Simulation summary

ZrO2 (Pca21), interstitial Ar by hybrid DFT (HSE06) (remark: the guest may have taken a host atom's site) => closest argon–zirconium distance, charge state +2 2.47 Å